Computed values

SevenNet-0 (machine-learned potential) gives tetragonal InB<sub>2</sub>P<sub>2</sub>As (I-4m2, tetragonal) a volume of 16.2 Å³/atom.

SevenNet-l3i5 (machine-learned potential) predicts that tetragonal ordered ZnS<sub>0.5</sub>Te<sub>0.25</sub>Se<sub>0.25</sub> (P-4m2, tetragonal) (periodic 3/3 multilayer) has a volume of 23.3 Å³/atom.